WC gives the (010) face of nickel trialuminide (#12) (6.9 Å film) (remark: doubtful: it includes the strain energy of another functional's geometry) a surface energy σ of 1.43 J m-2.
MACE-MPA-0 (machine-learned potential) gives Ba2TiNbO6 (#225) a bulk modulus K of 156 GPa.
PBE predicts that the neutral Si vacancy in tetragonal diplatinum silicide (24-atom cell) has an average outward displacement of the defect's nearest neighbors of -0.035 Å and a maximum host-atom displacement Δr_max of 0.035 Å.
PBEsol predicts that a Hg dopant on an In site in Sc5In2N7 (#71) (1 in 4) has an a-axis length of 3.224 Å, a b lattice parameter of 4.536 Å, a length of lattice vector c of 22.41 Å, a mean dopant-site bond length (CN = 6) of 2.402 Å and a per-atom volume change ΔV/V_0 of 0.886 %.